crystal; symmetry; theory; mean free path of electrons at 300 K in r2SCAN, with any correction for spin-orbit coupling [nm]; phonon-limited resistivity at 300 K in r2SCAN, with any correction for spin-orbit coupling [μΩ cm]; resistivity at 300 K of a square wire 8 nm wide in r2SCAN, with any correction for spin-orbit coupling [μΩ cm]; Drude lifetime of the electrons at 300 K [fs]; ratio of the highest to the lowest resistivity by direction in r2SCAN, with any correction for spin-orbit coupling; phonon-limited resistivity at 300 K along the best direction in r2SCAN, with any correction for spin-orbit coupling [μΩ cm]
TaMo₂B₂; P4/mbm, No. 127; the Boltzmann equation for a metal (on r2SCAN's electron-phonon coupling, with PBEsol's spin-orbit correction); 3.6; 37.74; 46.7; 6.12; 1.60; 33.02